DFT results

## regular Al-O bond near the interface of Al2SiO5 on GaN(0001), 1.4 Å into the amorphous Al2SiO5 from interface 1, the Ga face, (0001), of GaN against Al2SiO5, total charge 0, reaction: among the atoms of Al-O + HF, a step that breaks O-H, O-Al, O-Al, Al-F, Al-O and Al-F and forms O-H, Al-O, Al-F and Al-O
HSE06 hybrid DFT results
remark: one path at one site in one model; an end point may not be fully relaxed; not checked against measurements
energy change from the isolated neutral site and gaseous HF to the initial state: 0.47 eV

## ordinary Si-N bond near the interface of Si3N4 with Si(001), 0.5 Å into the Si from interface 1, total charge 0, reaction: among the atoms of Si-N + HF, a step that breaks F-H and forms Si-F and N-H
HSE06 hybrid DFT results
remark: one path at one site in one model; not checked against measurements
energy change from the isolated neutral site and gaseous HF to the initial state: 0.19 eV
final-state energy relative to the isolated neutral site and gas-phase HF: 0.07 eV